Ta₃Mn (space group No. 123), (110) face, 8.8-Å-thick slab / BEEF-vdW / electronic density of states near the Fermi level (within about 0.2 eV): 1.014 states/eV per atom
nickel(II) telluride (NiTe) (space group No. 160) / optB88-vdW / electronic density of states near the Fermi level (within about 0.2 eV): 0.590 states/eV per atom
CaPd₄In₂, (100)-oriented film, thickness: approx. 12 Å, indexing: ordered cell, substitution: Ba for outermost Ca / LDA / electronic density of states near the Fermi level (within about 0.2 eV): 0.394 states/eV per atom
Ba₃Sr (space group No. 187), (11-20) face, 8.6-Å-thick slab / rev-vdW-DF2 (remark: doubtful) / electronic density of states near the Fermi level (within about 0.2 eV): 1.490 states/eV per atom
TiCo₃Al₂ (space group No. 123) / OFR2 / electronic density of states near the Fermi level (within about 0.2 eV): 0.427 states/eV per atom / spin polarization around the Fermi energy: 72.29 % / largest atomic spin magnetic moment: 0.525 Bohr magnetons
Ni₄S, (001)-oriented film, ~10 Å thick, outermost Ni replaced by Pd / PBEsol / electronic density of states near the Fermi level (within about 0.2 eV): 0.805 states/eV per atom
RhPd, (11-20) film, about 10 Å thick, with Pt for the outermost Pd / PBEsol / electronic density of states near the Fermi level (within about 0.2 eV): 1.744 states/eV per atom
Ca₅Zn₄Ga (space group No. 123) / N12 / electronic density of states near the Fermi level (within about 0.2 eV): 0.643 states/eV per atom
CrNi5 (space group P4/mmm), (110) surface, 5.2 Å film / r²SCAN (remark: doubtful) / electronic density of states near the Fermi level (within about 0.2 eV): 1.323 states/eV per atom / spin polarization around the Fermi energy: -51.62 % / largest atomic spin magnetic moment: 3.219 Bohr magnetons
NbTi2C3 (space group P-3m1), (10-10) surface, 10.7 Å film / PBEsol / electronic density of states near the Fermi level (within about 0.2 eV): 0.314 states/eV per atom
Y₈IrZn₂ (space group No. 12), (110) face, 9.6-Å-thick slab / PBEsol / electronic density of states near the Fermi level (within about 0.2 eV): 1.221 states/eV per atom
Hf2NbTe2 (space group I4/mmm), sheet, 2 layers / rev-vdW-DF2 (remark: doubtful) / electronic density of states near the Fermi level (within about 0.2 eV): 0.521 states/eV per atom
MnFe₆Al₅, (010)-oriented film, around 12 Å thick, {110} surface in the parent cubic setting, substitutional Sn on the outermost Al sites / LDA / electronic density of states near the Fermi level (within about 0.2 eV): 1.052 states/eV per atom / spin polarization around the Fermi energy: -19.50 % / largest atomic spin magnetic moment: 1.670 Bohr magnetons
Hf2RuRh (space group Fm-3m), (110) surface, 4.6 Å film / HSE06 (remark: doubtful) / electronic density of states near the Fermi level (within about 0.2 eV): 0.479 states/eV per atom
Co₂ZrGe₂ (space group No. 139), (100) face, 3.8-Å-thick slab / HISS+SOC / electronic density of states near the Fermi level (within about 0.2 eV): 0.260 states/eV per atom
Ba₂IrO₄ (space group No. 139), (001) face, 6.6-Å-thick slab / PBEsol / electronic density of states near the Fermi level (within about 0.2 eV): 0.518 states/eV per atom
Rh₂CuAl₈ (space group No. 12), (010) face, 6.8-Å-thick slab / HSE06 / electronic density of states near the Fermi level (within about 0.2 eV): 0.358 states/eV per atom
Si₂Te (space group No. 63), freestanding sheet, thickness of 3 layers / r²SCAN+rVV10 / electronic density of states near the Fermi level (within about 0.2 eV): 0.073 states/eV per atom
Y₂AuSi₂ (space group No. 127), (100) face, 10.2-Å-thick slab / v2-sregTM / electronic density of states near the Fermi level (within about 0.2 eV): 0.534 states/eV per atom
Fe₇Ir (space group No. 139), (100) face, 8.0-Å-thick slab / PBEsol / electronic density of states near the Fermi level (within about 0.2 eV): 1.065 states/eV per atom / largest atomic spin magnetic moment: 2.724 Bohr magnetons
Rh2AsSb (space group P21/c), (001) surface, 14.4 Å film / r²SCAN+SOC / electronic density of states near the Fermi level (within about 0.2 eV): 0.608 states/eV per atom
TaMn₂Ge (space group No. 225) / r²SCAN / electronic density of states near the Fermi level (within about 0.2 eV): 0.343 states/eV per atom / average vF: 3.924 10⁵ m/s / spin polarization around the Fermi energy: -2.58 % / largest atomic spin magnetic moment: 3.196 Bohr magnetons
IrCo₂Pt (space group No. 129), (100) face, 5.6-Å-thick slab / PBEsol / electronic density of states near the Fermi level (within about 0.2 eV): 1.695 states/eV per atom / spin polarization around the Fermi energy: -31.06 % / largest atomic spin magnetic moment: 1.918 Bohr magnetons
CaAu₃Zn₃, (0001)-oriented film, thickness: approx. 10 Å, indexing: ordered cell, substitution: Ba for outermost Ca / LDA / electronic density of states near the Fermi level (within about 0.2 eV): 0.363 states/eV per atom